First-principles data

* gaseous SiHFClI⁻, doublet, anion of: chlorofluoroiodosilane: ωB97X-D3(BJ) ∠Cl–Si–I 159 degrees, ∠F–Si–H 105 degrees, ∠F–Si–I 95 degrees, ∠H–Si–I 95 degrees